DFT results

- GeSi11 in Pmm2, no. 25: GFN1-xTB (tight binding) volume 22.2 Å³/atom
- Ta2AgLaO7 in I-4m2, no. 119: GGA-PBE volume 15.2 Å³/atom